Computed values

Formula  Case  Method  Remark  κ_L (300 K, defect IFC perturbation only) [W/(m K)]
4H-silicon carbide  Ca substituting for C, 4H structure, off-center Ca_C(h) with charge +2 at 1 × 10²⁰ cm⁻³, phonon scattering by carriers excluded, direction-averaged  r2SCAN + T-matrix and Boltzmann transport  this method missed its lab check on dopants that give free carriers; the defect's scattering is probably a little low; may not be converged in the phonon mesh; rough, as its electronic state depends on the k-points  156